Simulation summary

- tetragonal NaAgC2 (sodium silver carbide) (#123), Ag_{i}× defect, 32-atom cell, μi = μi(pure element): DFT-PBEsol formation energy 1.1 eV